Simulation summary

We ran r2SCAN on Cu on Zr's site in ZrSiO4 (I41/amd) and found that its distance from the Cu atom to its nearest neighbour, O (charge -3) is 2.17 Å and its displacement of the Cu atom from the lattice site (charge -3) is 0.01 Å.